Calculated properties

Ba2Pt3InSn4 [P-4m2] was studied in DFT (r2SCAN), where its hyperbolic bandwidth equals 0.00 eV and its average interband contribution to Im(ε) in the 800–2500 nm range equals 29.
mullite-type Mn$_{2}$NdO$_{5}$ was studied in r2SCAN+U, where its highest spin magnetic moment μ$_{spin}$ in any atom-centred sphere with 4f moments left out equals 3.28 Bohr magnetons and its energy change from the most favourable altermagnetic order to the most favourable competing order equals -3.5 meV per magnetic atom.
BaIr$_{2}$Zn$_{3}$ [Cmcm] was studied in DFT (r2SCAN), where its ΔE$_{f}$ equals -0.35 eV atom⁻¹.
Within r2SCAN+rVV10, GdSbSe [P4/nmm] is found to have an absolute value of eQV_zz/h at the antimony nucleus of 529 MHz, a highest pure quadrupole resonance frequency of antimony of 159 MHz, a V$_{zz}$(Se) of -6.27 ×10²¹ V/m² and a η of the EFG at Se of 0.00.
Within r2SCAN+rVV10, Ba$_{2}$Bi$_{3}$ [Immm] is found to have a Drude plasma frequency of 3.73 eV, an rms electron group velocity at E$_{F}$ of 6.68 ×10⁵ m/s, a resistivity–mean free path product (ρλ) of 26.9 ×10⁻¹⁶ Ω m², a minimum unscreened plasma frequency of 1.04 eV, a largest principal value of ω$_{p}$ of 5.70 eV and a ρλ along the most favorable axis of 12.7 ×10⁻¹⁶ Ω m².
Within DFT (r2SCAN), B$_{4}$Rh$_{4}$Tm [P4$_{2}$/nmc] is found to have a V/N of 11.5 Å3/atom.
Ag$_{3}$Br$_{2}$Cl$_{2}$ [P$\bar{1}$] was studied in r2SCAN+rVV10, where its Drude plasma frequency equals 2.22 eV, its rms electron group velocity at E$_{F}$ equals 4.04 ×10⁵ m/s, its resistivity–mean free path product (ρλ) equals 40.5 ×10⁻¹⁶ Ω m², its minimum unscreened plasma frequency equals 0.33 eV, its largest principal value of ω$_{p}$ equals 3.65 eV and its ρλ along the most favorable axis equals 14.9 ×10⁻¹⁶ Ω m².
Within hybrid DFT (HSE06), As$_{6}$Pa$_{2}$Rb$_{3}$U [C2/m] is found to have a calculated minimum vertical gap between the valence and conduction bands of 1.43 eV.
Cl$_{8}$Ge$_{2}$RbV [P$\bar{1}$] was studied in r2SCAN+U+rVV10, where its m$_{e}$* equals 11.00 m_e.
Au$_{3}$Ba$_{4}$Mg [Pmm2] was studied in DFT (r2SCAN), where its number of electrons in occupied 5p states per Ba atom equals 6.0, its occupied Ba 5p band center relative to the Fermi level equals -14.38 eV, its number of electrons in occupied 5d states per Au atom equals 9.9 and its occupied Au 5d band center relative to the Fermi level equals -4.58 eV.
Within DFT (r2SCAN), Al$_{2}$Cu$_{3}$Ni [Cmmm] is found to have an average QTAIM atomic volume of Ni of 14.8 Å3, an average QTAIM atomic volume of Cu of 14.4 Å3 and an average QTAIM atomic volume of Al of 7.3 Å3.
Within r2SCAN+U, CrF$_{2}$MgO$_{8}$P$_{2}$V [P$\bar{1}$] is found to have a second-order elastic constant C$_{11}$ of 215 GPa, a second-order elastic constant C$_{12}$ of 53.2 GPa, a second-order elastic constant C$_{13}$ of 70.0 GPa, a second-order elastic constant C$_{22}$ of 271 GPa, a second-order elastic constant C$_{23}$ of 59.4 GPa and a second-order elastic constant C$_{33}$ of 141 GPa.
SrGaN [P4/nmm] was studied in DFT (r2SCAN), where its L* equals 59, its CIELAB red-green coordinate a* equals 11, its b* coordinate in CIELAB colour space equals 12 and its chroma C* equals 17.
As$_{2}$LiO$_{7}$Sc [C2] was studied in DFT (r2SCAN), where its number of electrons in occupied 2p states per O atom equals 5.0 and its centre of gravity of the occupied O 2p states with respect to the top of the valence band equals -2.09 eV.
C$_{4}$H$_{10}$Cu$_{2}$I$_{2}$N$_{2}$ [C2/c] was studied in r2SCAN+rVV10 shifted to the HSE06 gap, where its photon energy at which the direct absorption coefficient reaches 1 μm⁻¹ equals 4.26 eV, its calculated absorption onset energy minus bandgap equals 0.46 eV, its photon energy at which the direct absorption coefficient reaches 10 μm⁻¹ equals 4.78 eV, its coefficient of direct absorption for 589 nm light equals 0.00 per μm and its ideal solar conversion efficiency of a 0.5 micron thick PV cell without phonon-assisted absorption equals 0.0 %.
Br$_{6}$GdRh [C2] was studied in hybrid DFT (HSE06), where its calculated E$_{gap}$ equals 2.77 eV.